Simulation summary

orthorhombic SrGaBi (Pnma), V_{Bi}× defect, 24 atoms per supercell
functional: r2SCAN meta-GGA
mean outward NN displacement Δr around the defect: -0.135 angstrom
displacement d_max of the most displaced host atom: 0.353 angstrom

tetragonal InGa4P2As3 (I-4m2), P_{Ga}× defect (next to 4 As), 50 atoms per supercell
functional: r2SCAN meta-GGA
calculated widest band gap in the vicinity of the Fermi level: 0.657 eV
calculated occupied-unoccupied gap: 0.401 eV